LAK predicts that Cl_N in Zr3CN2 (I4/mmm) (substituted fraction x = 1/10) has a density of states within about 0.4 eV of the Fermi energy of 0.257 states/eV per atom.

GGA-PBEsol gives a (111) slab of Rb2SbCl6 (approximately 12 Å thick) a density of states within about 0.2 eV of the Fermi energy of 0.375 states/eV per atom.

EAM (force field) predicts that the (001) B19 MoPt surface (14.7 Å thick film) has a γ_surf of 2.1 J m⁻².

vdW-DF-C09 gives the (001) rock-salt TiN surface (Fm-3m) (14.7 Å thick film) (remark: doubtful: it includes the strain energy of another functional's geometry) a γ_surf of 1.9 J m⁻².

PET-OMAD-S (machine-learned potential) predicts that the (001) CsAlBr4 surface (Pnma) (15.4 Å thick film) has a γ_surf of 0.0 J m⁻².

LDA gives the (111) AuCu3-type NdPt3 surface (4.7 Å thick film) a maximum local spin moment of 3.097 Bohr magnetons.

GGA-PBEsol predicts that the (10-10) surface of Ga2InN3 (P-3m1) (8.0 Å film) has a γ_surf of 2.2 J m⁻².

GGA-PBE predicts that Sc3Ga2N5 (I4/mmm) has a me* of 0.27 m0.

r²SCAN predicts that the (010) AuCuSn8 surface (C222) (11.6 Å thick film) has a work function φ of 4.1 eV.

rev-vdW-DF2 predicts that neutral V_S (site 4 of 4) in Mo2S2TeSe (P3m1) (36-atom host supercell) has an average outward breathing displacement of the defect's nearest neighbours of 0.029 angstrom and a maximum host-atom displacement Δr_max of 0.138 angstrom.

r²SCAN gives LaY3Se4 (Pm-3m) a νH of 0.322.

GGA-PBE gives B_Si (site 1 of 2) in 4H-SiC (P63mc) (substituted fraction x = 1/16) (remark: doubtful: it includes the strain energy of another functional's geometry) a substitution energy of 2.4 eV.